We ran DFT (r2SCAN) on Sr6TaSe8 in Fm-3m and found that its density is 4.723 g cm⁻³, its average nearest-neighbour interatomic distance is 2.895 Å, its unit cell dimension a is 12.35 Å and its mean first-shell distance at the Se site is 2.950 Å.

When Sn2TiSe6 in P-31m is calculated with r²SCAN+rVV10, the density is 5.530 g cm⁻³, the average nearest-neighbour interatomic distance is 2.625 Å, the unit cell dimension a is 6.543 Å, the c is 6.149 Å and the average of the 6 shortest interatomic distances from the Sn site is 2.706 Å.

When ScBr3 in P63/m is calculated with DFT (PBEsol), the density is 3.613 g cm⁻³, the average nearest-neighbour interatomic distance is 2.656 Å, the unit cell dimension a is 9.306 Å, the c is 3.489 Å and the average of the 9 shortest interatomic distances from the Sc site is 3.002 Å. Experiment gives ScBr3 (R-3) a density of 3.914 g/cm³.

We ran DFT (r2SCAN) on MgSr in Pm-3m and found that its density is 2.514 g cm⁻³, its average nearest-neighbour interatomic distance is 3.635 Å, its unit cell dimension a is 4.197 Å and its average of the 8 shortest interatomic distances from the Sr site is 3.635 Å.

When Co6Al5Ga3 in Pm (50% unlike-species pairs, Pm ordering) is calculated with DFT (r2SCAN), the density is 6.529 g cm⁻³, the average nearest-neighbour interatomic distance is 2.405 Å, the unit cell dimension a is 6.816 Å, the b is 3.996 Å, the c is 6.925 Å and the angle between the a and c axes of the conventional cell is 109.8 °.

When SrZnTi2N4 in P4mm is calculated with hybrid DFT (HSE06), the density is 4.753 g cm⁻³, the average nearest-neighbour interatomic distance is 1.967 Å, the unit cell dimension a is 3.760 Å, the c is 7.530 Å and the average of the 5 shortest interatomic distances from the Zn site is 2.553 Å.

We ran DFT (r2SCAN) on Hf3Sc3CoSb2 in P-62m and found that its density is 8.442 g cm⁻³, its average nearest-neighbour interatomic distance is 2.817 Å, its unit cell dimension a is 7.706 Å, its c is 3.721 Å and its average of the 13 shortest interatomic distances from the Sc site is 3.257 Å.

When Zr2TiMg3 in P4/mmm is calculated with DFT (r2SCAN), the density is 4.027 g cm⁻³, the average nearest-neighbour interatomic distance is 2.978 Å, the unit cell dimension a is 3.457 Å, the c is 10.46 Å and the mean first-shell distance at the Mg site is 3.150 Å.

When BaAuN in C2/c is calculated with DFT (r2SCAN), the density is 8.372 g cm⁻³, the average nearest-neighbour interatomic distance is 2.303 Å, the unit cell dimension a is 15.75 Å, the b is 5.716 Å, the c is 9.470 Å and the angle between the a and c axes of the conventional cell is 103.5 °.

We ran DFT (r2SCAN) on RuPtAl2 in Cmcm and found that its density is 10.70 g cm⁻³ and its average nearest-neighbour interatomic distance is 2.576 Å.

When C12H16Cl2AgN4O8 in P-1 is calculated with r²SCAN+D3(BJ), the density is 2.080 g cm⁻³, the average nearest-neighbour interatomic distance is 1.208 Å, the unit cell dimension a is 7.721 Å, the b is 7.779 Å, the c is 7.801 Å and the average of the 4 shortest interatomic distances from the Ag site is 2.189 Å.

When NbVN in P4/nmm is calculated with DFT (r2SCAN), the density is 7.508 g cm⁻³, the average nearest-neighbour interatomic distance is 2.096 Å, the unit cell dimension a is 3.071 Å, the c is 7.406 Å and the mean first-shell distance at the V site is 2.051 Å.

When Ti2Mo2N3 in I4/mmm is calculated with DFT (r2SCAN), the density is 7.289 g cm⁻³, the average nearest-neighbour interatomic distance is 2.094 Å, the unit cell dimension a is 4.236 Å, the c is 8.369 Å and the average of the 4 shortest interatomic distances from the Mo site is 2.105 Å.

When AlIn in Pmmn is calculated with DFT (PBEsol), the density is 5.274 g cm⁻³ and the average nearest-neighbour interatomic distance is 2.834 Å.

We ran DFT (r2SCAN) on Ba2PdIn7 in P-4m2 and found that its density is 6.852 g cm⁻³, its average nearest-neighbour interatomic distance is 3.050 Å, its unit cell dimension a is 4.913 Å, its c is 11.89 Å and its average of the 4 shortest interatomic distances from the Pd site is 2.826 Å.

When silicon tetrafluoride in C2/c is calculated with r²SCAN+D3(BJ), the density is 2.547 g cm⁻³, the average nearest-neighbour interatomic distance is 1.561 Å, the angle between the a and c axes of the conventional cell is 117.0 ° and the average of the 4 shortest interatomic distances from the Si site is 1.561 Å. Experimentally, SiF4 (cubic, I-43m) has a density of 2.12 g/cm³.

We ran r²SCAN+D3(BJ) on Hf2NbTe6 in C2/m and found that its density is 7.505 g cm⁻³, its average nearest-neighbour interatomic distance is 2.839 Å, its unit cell dimension a is 17.82 Å, its b is 3.849 Å, its c is 8.288 Å and its angle between the a and c axes of the conventional cell is 108.9 °.

We ran DFT (r2SCAN) on AgZn2GaO4 in Aem2 and found that its density is 6.090 g cm⁻³, its average nearest-neighbour interatomic distance is 1.936 Å, its unit cell dimension a is 6.587 Å, its b is 6.486 Å and its c is 9.505 Å.

We ran DFT (PBEsol) on Na3WO4 in I-42m and found that its density is 4.252 g cm⁻³, its average nearest-neighbour interatomic distance is 2.026 Å, its unit cell dimension a is 5.497 Å, its c is 8.187 Å and its average of the 4 shortest interatomic distances from the W site is 1.836 Å.

We ran hybrid DFT (HSE06) on MgCd2Hg2Se5 in C2 and found that its density is 6.062 g cm⁻³, its average nearest-neighbour interatomic distance is 2.638 Å, its unit cell dimension a is 6.124 Å, its b is 30.56 Å, its c is 6.120 Å and its angle between the a and c axes of the conventional cell is 90.00 °.

We ran DFT (r2SCAN) on Y2Pt6B in Fm-3m and found that its density is 15.34 g cm⁻³, its average nearest-neighbour interatomic distance is 2.332 Å, its unit cell dimension a is 8.380 Å and its average of the 12 shortest interatomic distances from the Y site is 2.963 Å.

We ran r²SCAN+D3(BJ) on Sr2SeI2 in P-3m1 and found that its density is 4.342 g cm⁻³, its average nearest-neighbour interatomic distance is 3.201 Å, its unit cell dimension a is 4.563 Å, its c is 10.77 Å and its average of the 6 shortest interatomic distances from the Se site is 3.169 Å.

When C7Cl5N in Pc is calculated with HSE06+D3, the density is 1.786 g cm⁻³, the average nearest-neighbour interatomic distance is 1.458 Å, the unit cell dimension a is 3.969 Å, the b is 7.907 Å, the c is 16.66 Å and the angle between the a and c axes of the conventional cell is 101.7 °.

We ran DFT (r2SCAN) on Cu2ZnSiS2Se2 in P1 and found that its density is 4.722 g cm⁻³, its average nearest-neighbour interatomic distance is 2.247 Å, its unit cell dimension a is 5.410 Å, its b is 5.411 Å, its c is 6.525 Å and its average of the 4 shortest interatomic distances from the Si site is 2.228 Å.

We ran r²SCAN+D3(BJ) on BaAs2Nb2O9 in I4/mmm and found that its density is 5.845 g cm⁻³, its average nearest-neighbour interatomic distance is 2.019 Å, its unit cell dimension a is 4.047 Å, its c is 21.41 Å and its average of the 4 shortest interatomic distances from the As site is 2.015 Å.

We ran DFT (PBEsol) on Ag2NiGeSe4 in Pmn2_1 and found that its density is 6.014 g cm⁻³, its average nearest-neighbour interatomic distance is 2.368 Å, its unit cell dimension a is 7.635 Å, its b is 7.135 Å, its c is 6.719 Å and its average of the 4 shortest interatomic distances from the Ni site is 2.277 Å.

When CoRuAg14 in Cmmm is calculated with DFT (PBEsol), the density is 10.76 g cm⁻³, the average nearest-neighbour interatomic distance is 2.790 Å, the unit cell dimension a is 5.755 Å, the b is 15.54 Å, the c is 5.760 Å and the average of the 12 shortest interatomic distances from the Ru site is 2.817 Å.

When Zr4ZnCdS in P-1 is calculated with DFT (r2SCAN), the density is 6.646 g cm⁻³, the average nearest-neighbour interatomic distance is 2.542 Å, the unit cell dimension a is 6.138 Å, the b is 7.136 Å, the c is 7.196 Å and the average of the 6 shortest interatomic distances from the S site is 2.515 Å.

We ran HSE06+D3 on C6H4F4Cl2N2 in P-1 and found that its density is 1.746 g cm⁻³, its average nearest-neighbour interatomic distance is 1.271 Å, its unit cell dimension a is 5.861 Å, its b is 5.792 Å, its c is 7.735 Å and its mean first-shell distance at the Cl site is 1.737 Å.

We ran DFT (r2SCAN) on Ba4CoAu in C2/m and found that its density is 4.903 g cm⁻³, its average nearest-neighbour interatomic distance is 3.043 Å, its unit cell dimension a is 16.77 Å, its b is 4.547 Å, its c is 8.015 Å and its angle between the a and c axes of the conventional cell is 116.8 °.

We ran DFT (PBEsol) on vanadium disulfide in P4_2/mnm and found that its density is 3.814 g cm⁻³, its average nearest-neighbour interatomic distance is 2.274 Å, its unit cell dimension a is 5.660 Å, its c is 3.127 Å and its average of the 3 shortest interatomic distances from the S site is 2.300 Å.

We ran DFT (r2SCAN) on CaAuZn2Ga in I4mm and found that its density is 7.487 g cm⁻³, its average nearest-neighbour interatomic distance is 2.664 Å, its unit cell dimension a is 4.179 Å and its average of the 16 shortest interatomic distances from the Ca site is 3.345 Å.